First-principles data

PBEsol+SOC run on InPt2S3 [P-3m1], cadmium substituting for indium (Cd_In), 25% Cd-doped finished: density of states within about 0.4 eV of the Fermi level = 0.254 states/eV per atom
HISS run on CoLaN3 [C2/m], (010)-oriented surface, film 8.0 angstroms in thickness finished: ionization energy = 3.44 eV
HSE06 run on Pb2SSe2Sn [Imm2], (100)-oriented surface, film 8.4 angstroms in thickness finished: mean distance to the nearest neighbour = 2.732 Å, distance between the film's outermost nuclei = 6.639 Å, shortest distance between two atoms = 2.597 Å
PET-OMAD-S (machine-learned potential) run on Mg3ZnPt6Si2 [R3m] finished: bulk modulus = 162 GPa